{"compound": "nickel", "space_group": "Fm-3m, no. 225", "system": "ledge along [010] on the (100)-oriented surface, unreconstructed, one layer high, from the vicinal (701) surface with terraces 12.1 Å wide", "method": "r²SCAN+rVV10 on rescaled PBEsol geometries", "remark": "this method missed its lab check", "ledge formation energy per edge repeat unit [meV]": 379, "step line energy [meV/Å]": 109.2}
{"compound": "platinum", "space_group": "Fm-3m, no. 225", "system": "ledge along [010] on the (100)-oriented surface, unreconstructed, one layer high, from the vicinal (501) surface with terraces 9.8 Å wide", "method": "RPBE on rescaled PBEsol geometries", "remark": "the same calculation in r2SCAN+rVV10 missed its lab check", "ledge formation energy per edge repeat unit [meV]": 128, "step line energy [meV/Å]": 32.0}